Computed values

Cu2O [Pn-3m, no. 224], oxygen-site chlorine (Cl(O)) by HSE06 (remark: this charge state isn't settled) → nearest-neighbor Cl-Cu distance (charge state +1) 2.12 angstrom, Cl dopant offset from the lattice site at q = +1 0.01 angstrom, nearest-neighbor Cl-Cu distance (charge state 0) 2.24 angstrom, Cl dopant offset from the lattice site at q = 0 1.55 angstrom, nearest-neighbor Cl-Cu distance (charge state -1) 2.28 angstrom, Cl dopant offset from the lattice site at q = -1 1.73 angstrom